AlS, aluminum-site tin in a sheet, substituted fraction x = 1/18 by r²SCAN+D3(BJ) -> work function 4.03 eV
ordered AsSbSe0.5STe1.5 [P-1] by PET-OMat-S+D3(BJ) (machine-learned potential) -> bulk modulus 32 GPa
ZrN [P6_3/mmc], (10-10) face, 5.5 Å thick layer by DFT (LDA) -> work function 3.66 eV; vs observed: ZrN (Fm-3m): work function 3.9 eV
Cd4As2S [P3m1], (11-20) surface, 4.4 Å film by DFT-r2SCAN -> ionization energy 5.45 eV
RuCoGeSi [P2_1], (100) face, 4.6 Å thick layer by DFT-r2SCAN (remark: doubtful) -> work function 4.50 eV
InBTeF4 [F-43m], tellurium-site antimony, substituted fraction x = 1/4 by PET-MAD-S 1.6 (machine-learned potential) -> substitution energy 0.88 eV
full-Heusler Co2FeAl, (110) face, 8.0 Å thick layer by DFT-PBEsol -> work function 4.89 eV
ordered Sn0.5Ge0.5O2 [Cmmm], (010) face, 13.3 Å thick layer by DFT (LDA) -> ionization energy 7.78 eV
BiSbSeTe2 [R3m], Ge substituting for Sb, 25% Ge by PBE+D3(BJ) -> lattice constant a 4.200 Å, lattice constant c 29.60 Å, mean distance from the doped site to its 6 nearest neighbours 2.983 Å, change in volume per atom -1.709 %
ordered In0.2Ga0.8As [R3m], (11-20) face, 4.1 Å thick layer by DFT-r2SCAN -> ionization energy 5.43 eV
PbSi5C6 [P31m], (10-10) surface, 4.8 Å film by SevenNet-l3i5+D3(BJ) (machine-learned potential) -> surface energy 2.95 J/m²
Li4SiGeO6 [Cm] by DFT-PBEsol -> shortest distance between two atoms 1.609 Å
ordered Si0.5Ge0.5 [P3m1], neutral germanium-on-silicon antisite (site 4 of 4), simulation box of 32 atoms by DFT-PBEsol -> mean outward shift of the defect site's first shell of neighbours 0.034 Å, largest shift of a host atom 0.043 Å
trigonal Se [P3_121], neutral monovacancy, supercell size: 27 atoms, reference: pure elements by PBE+D3(BJ) (remark: doubtful: it includes the strain energy of another functional's geometry) -> formation energy 1.43 eV
KAlTe2 [I4/mcm] by GW (G0W0@PBE) -> calculated band gap 2.71 eV
Li6MgCl8 Suzuki phase, neutral chlorine vacancy (5-fold site), supercell size: 30 atoms, reference: pure elements by PW91 -> formation energy 4.94 eV